Calculated properties

Within r²SCAN+rVV10, Rb2 S4 W1 in Pnma is found to have a static relative permittivity of 7.

Within DFT-r2SCAN, Al1 Ca2 Na5 O16 P4 in Cc is found to have a static relative permittivity of 8.

Experiment gives GaTe (monoclinic, C2/m) a static permittivity of 9.66 (in the basal plane). hexagonal GaTe was studied in r²SCAN+rVV10, where its static relative permittivity equals 10.

Al1 O4 V1 in P2/c was studied in r²SCAN+rVV10, where its static relative permittivity equals 31.

Experiment gives Ca(In0.5Nb0.5)O3 (alloy, perovskite) a static permittivity of 30 (ceramic, microwave frequency). Within DFT-r2SCAN, double perovskite Ca<sub>2</sub>InNbO<sub>6</sub> is found to have a static relative permittivity of 27.

Rb2Na3(CN2)2(N3) in Fmmm was studied in DFT-PBEsol, where its static relative permittivity equals 8.

buetschliite (K<sub>2</sub>Ca(CO<sub>3</sub>)<sub>2</sub>) was studied in DFT-r2SCAN, where its static relative permittivity equals 6.

Within DFT-r2SCAN, O12 Rb4 Re2 W1 in P-3 is found to have a static relative permittivity of 6.

Within r²SCAN+rVV10, Cs1 Hg1 Te3 Y1 in Cmcm is found to have a static relative permittivity of 13.

In the lab, ZrO2 (phase not stated) shows a static permittivity of 25 (approximate value). Within DFT-r2SCAN, ZrO2 in Pnma is found to have a static relative permittivity of 18.

Within DFT-r2SCAN, K2 La1 O4 Y1 in C2/m is found to have a static relative permittivity of 16.

Within DFT-HSE06, C1 F1 O3 Sc1 in Pmma is found to have a static relative permittivity of 8.